Computed values

compound, system, functional, remark, energy with respect to surface-adsorbed O [eV]
subsurface interstitial O under the Co/Si-terminated CoSi2(110) surface, "the most weakly bound atom of an adsorbed layer of 9.9 O atoms/nm² (8 per cell), with the others left on the surface, most stable site 2.15 to 4.3 Å deep", BEEF-vdW on rescaled rev-vdW-DF2 geometries, the same calculation in rev-vdW-DF2 missed its lab check on pure metals, 2.55
interstitial O in the subsurface of Sc-terminated ScSi(010), "axes c < a < b, the most weakly bound atom of an adsorbed layer of 10.3 O atoms/nm² (6 per cell), with the others left on the surface, most stable site up to 2.15 Å deep", rev-vdW-DF2, "this method missed its lab check on pure metals; a whole plane shifted sideways, so it may depend on the slab's size; metastable, as a structure with another adatom moved lies lower; reference state: metastable, as a structure with a displaced host atom lies lower", 0.47